Computed values

crystal; system; functional; remark; base-10 logarithm of the limiting high-pressure rate constant k_∞ in cm³ molecule⁻¹ s⁻¹ at 100 °C; base-10 logarithm of the limiting high-pressure rate constant k_∞ in cm³ molecule⁻¹ s⁻¹ at 200 °C; base-10 logarithm of the limiting high-pressure rate constant k_∞ in cm³ molecule⁻¹ s⁻¹ at 300 °C; base-10 logarithm of the limiting high-pressure rate constant k_∞ in cm³ molecule⁻¹ s⁻¹ at 400 °C
oxidative addition Rh(CH2CHCH2)(CO)(g) + CH3CH2I(g) → Rh(CH2CHCH2)(C2H5)I(CO)(g); -; transition-state theory with Eckart tunneling on PW6B95-D3(BJ)//ωB97X-D3(BJ); "the same calculation in ωB97M-V missed its lab check on rates; overstated, as the saddle lies below the reactants; may be far slower at low pressure; backside and radical paths weren't searched"; -11.8; -12.6; -13.1; -13.5
the gas-phase oxidative addition Ru(dmbd)(CO)2 + Si2H6 → Ru(SiH3)2(dmbd)(CO)2; dmbd: 2,3-dimethylbutadiene; transition-state theory with Eckart tunneling on PBE0-D3(BJ)//ωB97X-D3(BJ); "the same calculation in ωB97M-V missed its lab check on rates; overstated, as the saddle lies below the reactants; may be far slower at low pressure; another path may be far faster"; -11.6; -12.4; -12.9; -13.2